Calculated properties

| compound | space group | case | theory | result |
|---|---|---|---|---|
| nickel chromium titanium oxide (Ni2Cr2Ti2O9) | No. 165 | temperature: 300 | r²SCAN+U | share of the heat-carrying phonons' scattering that is by four-phonon collisions at 300 K by the Boltzmann equation in r2SCAN+U 7.7 %; free path beyond which half of the heat is carried at 300 K by the Boltzmann equation in r2SCAN+U 72.3 nm |
| WBO3 | No. 167 | temperature: 300, grain: 20 | r²SCAN+U | share of the heat-carrying phonons' scattering that is by four-phonon collisions at 300 K by the Boltzmann equation in r2SCAN+U 3.0 %; free path beyond which half of the heat is carried at 300 K by the Boltzmann equation in r2SCAN+U 93.5 nm |
| Cu4O3 | I41/amd | temperature: 300 | r²SCAN+U | share of the heat-carrying phonons' scattering that is by four-phonon collisions at 300 K by the Boltzmann equation in r2SCAN+U 18.5 %; free path beyond which half of the heat is carried at 300 K by the Boltzmann equation in r2SCAN+U 38.7 nm; rise in the lattice thermal conductivity in r2SCAN+U at 300 K with one isotope of each element 3.1 % |
| sodium lead nickel oxide (Na2PbNiO4) | No. 24 | temperature: 300 | r²SCAN+U | share of the heat-carrying phonons' scattering that is by four-phonon collisions at 300 K by the Boltzmann equation in r2SCAN+U 3.0 %; free path beyond which half of the heat is carried at 300 K by the Boltzmann equation in r2SCAN+U 55.2 nm |
| magnesium vanadium oxide (Mg3VO4) | No. 65 | temperature: 300, grain: 20 | r²SCAN+U | share of the heat-carrying phonons' scattering that is by four-phonon collisions at 300 K by the Boltzmann equation in r2SCAN+U 7.0 %; free path beyond which half of the heat is carried at 300 K by the Boltzmann equation in r2SCAN+U 54.8 nm |
| Ag2Zn2Fe(PO4)3 | Cc | temperature: 300 | r²SCAN+U | share of the heat-carrying phonons' scattering that is by four-phonon collisions at 300 K by the Boltzmann equation in r2SCAN+U 15.4 %; free path beyond which half of the heat is carried at 300 K by the Boltzmann equation in r2SCAN+U 4.0 nm |
| yttrium nickel zirconium oxide (Y4Ni3ZrO14) | No. 166 | temperature: 300 | r²SCAN+U | share of the heat-carrying phonons' scattering that is by four-phonon collisions at 300 K by the Boltzmann equation in r2SCAN+U 17.0 %; free path beyond which half of the heat is carried at 300 K by the Boltzmann equation in r2SCAN+U 24.6 nm |
| magnesium nickel oxide (MgNiO2) | No. 123 | temperature: 300 | r²SCAN+U | share of the heat-carrying phonons' scattering that is by four-phonon collisions at 300 K by the Boltzmann equation in r2SCAN+U 7.0 %; free path beyond which half of the heat is carried at 300 K by the Boltzmann equation in r2SCAN+U 282.3 nm |
| magnesium manganese oxide (Mg3MnO4) | No. 65 | temperature: 300 | r²SCAN+U | share of the heat-carrying phonons' scattering that is by four-phonon collisions at 300 K by the Boltzmann equation in r2SCAN+U 8.0 %; free path beyond which half of the heat is carried at 300 K by the Boltzmann equation in r2SCAN+U 61.9 nm |
| NaPb2Zn2V3O12 | No. 142 | temperature: 300 | r²SCAN+U | share of the heat-carrying phonons' scattering that is by four-phonon collisions at 300 K by the Boltzmann equation in r2SCAN+U 14.2 %; free path beyond which half of the heat is carried at 300 K by the Boltzmann equation in r2SCAN+U 5.0 nm |
| molybdenum fluoride (MoF3) | No. 155 | temperature: 300 | r²SCAN+U | share of the heat-carrying phonons' scattering that is by four-phonon collisions at 300 K by the Boltzmann equation in r2SCAN+U 18.2 %; free path beyond which half of the heat is carried at 300 K by the Boltzmann equation in r2SCAN+U 20.2 nm |
| nickel chromium oxide (NiCr2O7) | No. 4 | temperature: 300 | r²SCAN+U | share of the heat-carrying phonons' scattering that is by four-phonon collisions at 300 K by the Boltzmann equation in r2SCAN+U 31.6 %; free path beyond which half of the heat is carried at 300 K by the Boltzmann equation in r2SCAN+U 18.3 nm |
| manganese chloride (MnCl2) | No. 227 | temperature: 300 | r²SCAN+U+rVV10 | share of the heat-carrying phonons' scattering that is by four-phonon collisions at 300 K by the Boltzmann equation in r2SCAN+U 9.0 %; free path beyond which half of the heat is carried at 300 K by the Boltzmann equation in r2SCAN+U 38.0 nm |
| CuPd3O4 | Pmna | temperature: 300 | r²SCAN+U | share of the heat-carrying phonons' scattering that is by four-phonon collisions at 300 K by the Boltzmann equation in r2SCAN+U 8.6 %; free path beyond which half of the heat is carried at 300 K by the Boltzmann equation in r2SCAN+U 163.9 nm; rise in the lattice thermal conductivity in r2SCAN+U at 300 K with one isotope of each element 8.8 % |
| ordered W0.5Mo0.5O2 | No. 109 | temperature: 300 | r²SCAN+U | share of the heat-carrying phonons' scattering that is by four-phonon collisions at 300 K by the Boltzmann equation in r2SCAN+U 2.5 %; free path beyond which half of the heat is carried at 300 K by the Boltzmann equation in r2SCAN+U 139.8 nm; rise in the lattice thermal conductivity in r2SCAN+U at 300 K with one isotope of each element 2.4 % |
| Sr2AgCu2V3O12 | No. 88 | temperature: 300 | r²SCAN+U | share of the heat-carrying phonons' scattering that is by four-phonon collisions at 300 K by the Boltzmann equation in r2SCAN+U 13.9 %; free path beyond which half of the heat is carried at 300 K by the Boltzmann equation in r2SCAN+U 5.1 nm |
| barium copper oxide (BaCu10O6) | No. 94 | temperature: 300 | r²SCAN+U | share of the heat-carrying phonons' scattering that is by four-phonon collisions at 300 K by the Boltzmann equation in r2SCAN+U 17.1 %; free path beyond which half of the heat is carried at 300 K by the Boltzmann equation in r2SCAN+U 6.9 nm |
| Fe2Ga2As2O9 | No. 55 | temperature: 300 | r²SCAN+U | share of the heat-carrying phonons' scattering that is by four-phonon collisions at 300 K by the Boltzmann equation in r2SCAN+U 7.0 %; free path beyond which half of the heat is carried at 300 K by the Boltzmann equation in r2SCAN+U 63.7 nm |
| AgPb2Cu2V3O12 | No. 88 | temperature: 300 | r²SCAN+U | share of the heat-carrying phonons' scattering that is by four-phonon collisions at 300 K by the Boltzmann equation in r2SCAN+U 17.5 %; free path beyond which half of the heat is carried at 300 K by the Boltzmann equation in r2SCAN+U 0.9 nm |
| potassium manganese iron oxide (KMn2FeO6) | No. 12 | temperature: 300 | r²SCAN+U | share of the heat-carrying phonons' scattering that is by four-phonon collisions at 300 K by the Boltzmann equation in r2SCAN+U 12.0 %; free path beyond which half of the heat is carried at 300 K by the Boltzmann equation in r2SCAN+U 22.3 nm |
| MgCoMnF6 | P42nm | temperature: 300 | r²SCAN+U | share of the heat-carrying phonons' scattering that is by four-phonon collisions at 300 K by the Boltzmann equation in r2SCAN+U 10.7 %; free path beyond which half of the heat is carried at 300 K by the Boltzmann equation in r2SCAN+U 21.5 nm |
| VO(SO4) | No. 75 | temperature: 300 | r²SCAN+U+rVV10 | share of the heat-carrying phonons' scattering that is by four-phonon collisions at 300 K by the Boltzmann equation in r2SCAN+U 8.0 %; free path beyond which half of the heat is carried at 300 K by the Boltzmann equation in r2SCAN+U 41.1 nm |
| InMo(BO3)2 | No. 148 | temperature: 300 | r²SCAN+U | share of the heat-carrying phonons' scattering that is by four-phonon collisions at 300 K by the Boltzmann equation in r2SCAN+U 3.8 %; free path beyond which half of the heat is carried at 300 K by the Boltzmann equation in r2SCAN+U 78.8 nm |
| TbBiV2W2O12 | No. 7 | temperature: 300 | r²SCAN+U | share of the heat-carrying phonons' scattering that is by four-phonon collisions at 300 K by the Boltzmann equation in r2SCAN+U 8.0 %; free path beyond which half of the heat is carried at 300 K by the Boltzmann equation in r2SCAN+U 54.1 nm |
| CrPO4 | No. 65 | temperature: 300, grain: 20 | r²SCAN+U | share of the heat-carrying phonons' scattering that is by four-phonon collisions at 300 K by the Boltzmann equation in r2SCAN+U 4.5 %; free path beyond which half of the heat is carried at 300 K by the Boltzmann equation in r2SCAN+U 62.8 nm |
| iron aluminum fluoride (FeAlF6) | No. 148 | temperature: 300 | r²SCAN+U | share of the heat-carrying phonons' scattering that is by four-phonon collisions at 300 K by the Boltzmann equation in r2SCAN+U 8.0 %; free path beyond which half of the heat is carried at 300 K by the Boltzmann equation in r2SCAN+U 18.8 nm |
| yttrium nickel oxide (Y2Ni2O7) | No. 227 | - | r²SCAN+U | share of the heat-carrying phonons' scattering that is by four-phonon collisions at 300 K by the Boltzmann equation in r2SCAN+U 11.4 % |
| thallium vanadium oxide (Tl2V3O7) | No. 159 | temperature: 300 | r²SCAN+U | share of the heat-carrying phonons' scattering that is by four-phonon collisions at 300 K by the Boltzmann equation in r2SCAN+U 19.6 %; free path beyond which half of the heat is carried at 300 K by the Boltzmann equation in r2SCAN+U 1.4 nm |
| gadolinium scandium molybdenum oxide (Gd7ScMo6O30) | No. 148 | temperature: 300 | r²SCAN+U | share of the heat-carrying phonons' scattering that is by four-phonon collisions at 300 K by the Boltzmann equation in r2SCAN+U 11.8 %; free path beyond which half of the heat is carried at 300 K by the Boltzmann equation in r2SCAN+U 9.2 nm |
| Rb2Ni2(SO4)3 langbeinite | - | temperature: 300 | r²SCAN+U | share of the heat-carrying phonons' scattering that is by four-phonon collisions at 300 K by the Boltzmann equation in r2SCAN+U 16.0 %; free path beyond which half of the heat is carried at 300 K by the Boltzmann equation in r2SCAN+U 26.0 nm |
| Lu2CrSbO7 | C2/c | temperature: 300 | r²SCAN+U | share of the heat-carrying phonons' scattering that is by four-phonon collisions at 300 K by the Boltzmann equation in r2SCAN+U 18.2 %; free path beyond which half of the heat is carried at 300 K by the Boltzmann equation in r2SCAN+U 71.4 nm |
| vanadium oxide (VO) | No. 59 | temperature: 300 | r²SCAN+U | share of the heat-carrying phonons' scattering that is by four-phonon collisions at 300 K by the Boltzmann equation in r2SCAN+U 5.9 %; free path beyond which half of the heat is carried at 300 K by the Boltzmann equation in r2SCAN+U 70.4 nm; rise in the lattice thermal conductivity in r2SCAN+U at 300 K with one isotope of each element 0.1 % |